Compound	Symmetry	Case	Method	Result
stannite Cu2HgSnTe4	-	+1.5% biaxial strain parallel to (100)	r2SCAN	elastic strain energy 2.246 meV/atom; average in-plane stress (tensile positive) 0.813 GPa
rock-salt cadmium(II) sulfide	-	-3% biaxial strain parallel to (110)	SevenNet-l3i5+D3(BJ) (machine-learned potential)	elastic strain energy 14.24 meV/atom; average in-plane stress (tensile positive) -3.873 GPa
AgCaFTe	P4/nmm	uniaxially strained by -0.5% along [001]	r2SCAN	elastic strain energy 0.120 meV/atom; uniaxial normal stress (compression negative) -0.271 GPa
ordered Cd0.8Hg0.2O	C2/m	+3.6% biaxial strain parallel to (001), zero out-of-plane strain	PBEsol	elastic strain energy 28.52 meV/atom; average in-plane stress (tensile positive) 8.944 GPa